First-principles data

According to rMS-RPBEl, the (100) facet of K2MgGeS4 (space group No. 5) (10.6 Å thick film) (remark: doubtful: it includes the strain energy of another functional's geometry) has a surface formation energy of 0.2 J/m².